Calculations on BFO (P4mm) (uniaxial [110] strain of +2.4%) with HSE06 yield a net spin moment of 0.0 μ_B/atom. As measured, BiFeO3 (perovskite) has a saturation moment per atom of 0.01 μB (in a saturating field, 5 K, weak ferromagnetism of canted antiferromagnet, epitaxial film, SQUID magnetometry). Calculations on RbBrCl₂ (R-3m) with r²SCAN (remark: doubtful) yield a directionally averaged hole effective mass (harmonic mean) of 1.985 m_0. With PBEsol, we obtain for LaLuV2O8 (I-4m2) (-2.4% biaxial strain in the (100) plane) an energy difference ΔE with respect to the unstrained lattice of 17.32 meV/atom and a mean biaxial stress (tension positive) of -8.473 GPa. Calculations on Ag2CO3 (P21/m) (+2% uniaxial strain along [001]) with evGW@r²SCAN yield a theoretical VBM–CBM gap of 2.9 eV. As measured, unstrained Ag2CO3 (monoclinic, P21/m) has a band gap of 2.5 eV.